Simulation summary

Q: What does HSE06 on r²SCAN geometries give for a Ga atom (neighbours O at 1.82, 1.84 and 1.88 Å; nearest metal Zn at 3.00 Å; 1.6 Å from the defect) with the most spin in its sphere at an O vacancy (charge +1; the missing O was bonded to 1 Ga and 2 Zn; nearest metals Ga at 1.6 Å, Zn at 2.0 Å, Zn at 2.4 Å, Ga at 2.7 Å and Ga at 2.7 Å) in amorphous InGaZnO4 (cooled at 270 K/ps) (remark: a learned potential made the glass; this form is never the stable one in HSE06)?
A: The integrated s spin density within the atom's PAW sphere is 0.104 electrons, the p-projected spin density integrated over the atomic PAW sphere is 0.106 electrons and the local d spin magnetization in the PAW sphere is 0.011 electrons.